* Mg₂HgO₃ (P-3m1): DFT (PBEsol) E_form -1.89 eV per atom
* Ba₂SbI (P3m1): SCAN E_form -1.57 eV per atom
* CuSeO₄ (Cmcm): DFT (PBEsol) E_form -0.59 eV per atom [lab value: CuSeO4 (phase not stated): formation enthalpy = -480.33 kJ/mol (single crystal, 298 K, solution calorimetry)]
* Pb₃Si₅ (Amm2): DFT (PBEsol) E_form 0.36 eV per atom
* KCaZrTaO₆ (F-43m): SevenNet-l3i5 (machine-learned potential) E_form -2.90 eV per atom
* MnPdCoPt₅ (Pmm2): LAK (remark: doubtful: it includes the strain energy of another functional's geometry) E_form -0.26 eV per atom
* ZrSnO₄ (P2₁): DFT (r2SCAN) (remark: doubtful: it includes the strain energy of another functional's geometry) E_form -2.37 eV per atom
* CsNb₂VO₈ (P-3): PBE+U E_form -2.68 eV per atom
* Cd₃SnTe₄ (I4/mmm): DFT (r2SCAN) E_form -0.37 eV per atom
* GeTiO₂Te (I4mm): MACE-MPA-0 (machine-learned potential) (remark: doubtful: it relaxed to a cell whose proportions differ from the given one's by over 8%) E_form -1.61 eV per atom
* RbKMg₂F₆ (P4/mmm): SevenNet-l3i5 (machine-learned potential) E_form -3.31 eV per atom
* Hf₃NbN₄ (Pm-3m): DFT (PBEsol) E_form -1.71 eV per atom
* LaCo₃Si (P4/nmm): DFT (PBE) E_form -0.29 eV per atom
* Nb₂TiC (P6₃/mmc): PET-OMat-S (machine-learned potential) E_form -0.29 eV per atom
* Na3Fe3NiO8 (R-3m): DFT (PBEsol) (remark: doubtful) E_form -1.42 eV per atom
* Ge₂BiIn₃S₈ (C222): DFT (PBE) E_form -0.29 eV per atom
* NbVP₂ (Imm2): SCAN (remark: doubtful: it includes the strain energy of another functional's geometry) E_form -0.93 eV per atom
* MnAg (R-3m): DFT (PBEsol) (remark: not the ground state) E_form 0.46 eV per atom
* Al₃PAsSb (P3m1): PET-OMat-S (machine-learned potential) E_form -0.36 eV per atom
* Co₈Ge₃Si (Pmm2): DFT (PBEsol) E_form -0.24 eV per atom
* IrPt₃Si₄ (Pm): DFT (PBEsol) E_form -0.75 eV per atom
* ZrSi2NbN4 (Cmmm): PET-MAD-S 1.6 (machine-learned potential) E_form -0.49 eV per atom
* VNbO₄ (Cmmm): DFT (PBEsol) E_form -2.59 eV per atom
* PdSn (Pm-3m): DFT (PBE) (remark: doubtful: it includes the strain energy of another functional's geometry) E_form -0.33 eV per atom